Computed values

Sc4In2GaN7 (R3m); GGA-PBEsol; ε(0) 47.6
NbMoNi4Si6 (Pm); MACE-MPA-0 (machine-learned potential) (remark: doubtful: it relaxed to a cell whose proportions differ from the given one's by over 8%); transverse sound velocity vt of the polycrystalline aggregate 2.707 km/s; θD from elastic constants 378.4 K
Sr2ZnGa3Al4 (P-4m2); PET-OMAD-S (machine-learned potential) (remark: without LO-TO splitting); highest-frequency Γ mode without LO–TO splitting 307 cm⁻¹
SiSbH (P3m1); SevenNet-0+D3(BJ) (machine-learned potential); C44 6.58 GPa; Poisson's ratio (Voigt–Reuss–Hill average) 0.341